Calculated properties

Within HSE06 on r²SCAN+rVV10 geometries, La- and Ta-codoped o-HfO2 (Pca2₁), La at 6.25% and Ta at 6.25% of the cation sublattice ((001) film, +2% biaxial strain, Hf28La2Ta2O64 SQS cell, homogeneous polarization switching with polar and spacer layers interchanged) (remark: the band's highest image may be no saddle) is found to have a theoretical bandgap (at the transition state) of 5.45 eV.
layered hexagonal (held flat) Al0.75Sc0.25N with Ca on 8.33% of the cation sites and Ti on 8.33% of the cation sites (stress-free, one quasi-random Al28Sc12Ti4Ca4N48 cell) was studied in HSE06 on r²SCAN+rVV10 geometries (remark: this method missed its lab check), where its theoretical bandgap (counting any defect levels) equals 2.13 eV.
zinc-blende-type AlN alloyed with B and Gd at cation fractions of 12.5% and 12.5%, respectively (σ = 0, single SQS configuration, Al36B6Gd6N48) was studied in HSE06 on r²SCAN+rVV10 geometries (remark: this method missed its lab check; 4f levels left out), where its theoretical bandgap (counting any defect levels) equals 3.37 eV.
Within HSE06 on r²SCAN+rVV10 geometries, polar orthorhombic (Pca21) ZrO2 with Al on 6.25% of the cation sites and Cl on 3.12% of the anion sites (stress-free, one quasi-random Zr30Al2O62Cl2 cell, uniform polarization reversal with oxygen crossing the cation planes, through Pbcm) is found to have a theoretical bandgap (at the transition state) of 5.16 eV.
Within r²SCAN, phosphorus-substituted Al0.75Sc0.25N in the layered hexagonal structure held planar, with 2.08% of anion sites occupied by P (σ = 0, single SQS configuration, Al36Sc12PN47) (remark: the same calculation in HSE06 missed its lab check) is found to have a theoretical bandgap (counting any defect levels) of 1.86 eV.
Y-doped polar orthorhombic HfO2 (Pca2₁) with Y on 6.25% of cation sites and charge-compensating vacancies on 1.56% of O sites ((001) growth plane, -3% biaxial strain, disorder represented by a single quasi-random Hf30Y2O63 supercell) was studied in LDA (remark: not checked against measurements), where its theoretical bandgap (counting any defect levels) equals 3.32 eV.
Within HSE06 on r²SCAN+rVV10 geometries, zinc-blende-type GaN alloyed with Mg and Sn at cation fractions of 8.33% and 8.33%, respectively (σ = 0, single SQS configuration, Ga40Mg4Sn4N48) (remark: this method missed its lab check) is found to have a theoretical bandgap (counting any defect levels) of 2.41 eV.
Within HSE06 on r²SCAN+rVV10 geometries, Ba-doped antipolar orthorhombic Pbca Hf0.5Zr0.5O2 with 3.12% Ba on the cation sites and 1.56% charge-compensating O vacancies on the O sites (ε_xx = ε_yy = -2% referred to the polar phase's (001) plane, this phase's own lowest-energy orientation, one SQS realization, Zr16Hf15BaO63) (remark: not checked against measurements) is found to have a theoretical bandgap (counting any defect levels) of 5.53 eV.
Within DD-PBE0 on r²SCAN+rVV10 geometries, rutile TiO2 with 1 Gd for Ti and 1 interstitial H in 16 formula units (lowest arrangement found, stress-free, space group P1) (remark: not checked against measurements; the rutile cell can't hold a distortion that may lower it; 4f levels left out) is found to have a theoretical bandgap of 3.20 eV.
Within r²SCAN, polar orthorhombic (Pca21) HfO2 with Ca on 6.25% of the cation sites and compensating vacancies on 3.12% of the O sites ((001) film at -2% biaxial strain, one quasi-random Hf30Ca2O62 cell) (remark: not checked against measurements) is found to have a theoretical bandgap (counting any defect levels) of 4.12 eV.
Within HSE06 on r²SCAN+rVV10 geometries, monolayer H-MoTe2 on a polar CuBiP2S6 monolayer (√3×√3 on 1×1 cells, rotated by 30°, the polar layer strained to fit, the polar layer's dipole away from H-MoTe2, which lies on its side without the Cu) (remark: not checked against measurements) is found to have a theoretical bandgap of 1.41 eV.
orthorhombic Pca2₁ Hf0.5Zr0.5O2 (ε_xx = ε_yy = 0% referred to the polar phase's (011) plane, this phase's own lowest-energy orientation, one SQS realization, Hf16Zr16O64) was studied in GGA-PBEsol (remark: not checked against measurements), where its theoretical bandgap equals 4.03 eV.